DFT results

monoclinic ordered ZrW0.5Mo0.5Cr (C2/m, no. 12) was studied in rSCAN (remark: doubtful: it includes the strain energy of another functional's geometry), where its alloy formation enthalpy from the R-3m parent compounds Zr2WMo3 and Zr2WCr3 equals 9.805 meV per atom.